Simulation summary

1. Ga4BaC5 (P-1, #2): r2SCAN+rVV10 density 4.85 g/cm3, ΔE vs. competing phases 70 meV per atom, E_coh 5.48 eV per atom, DOS at EF 0.18 per eV per atom
2. Ga4Fe (Im-3m, #229): r2SCAN meta-GGA density 6.53 g/cm3, E_coh 3.28 eV per atom, DOS at EF 0.286 per eV per atom
3. AlPtMg (P63/mmc, #194): r2SCAN meta-GGA heat of formation -0.86 eV per atom
4. In2SiTe5 (C2221, #20): PET-MAD, harmonic, on a structure that the potential relaxed and DFT didn't lowest zone-center optical phonon frequency (MLIP, imaginary shown as negative) 32 cm^-1, maximum phonon frequency at Γ from a machine-learned interatomic potential (no NAC) 404 cm^-1, minimum phonon frequency over cell-doubling q-points with a machine-learned interatomic potential (negative values denote imaginary frequencies) 16 cm^-1, largest imaginary phonon frequency from a machine-learning potential (given as negative, 0 if none) 0 cm^-1, MLIP maximum phonon frequency 408 cm^-1, average phonon frequency from a machine-learning interatomic potential 127 cm^-1